First-principles data

orthorhombic Rb2AgNbS4 (Fddd) was studied in r2SCAN+rVV10 and r2SCAN, where its hole Frohlich coupling equals 3.85, its hole polaron binding equals 71 meV, its hole polaron mass equals 4.4 m_e and its mean longitudinal polar phonon equals 17 meV.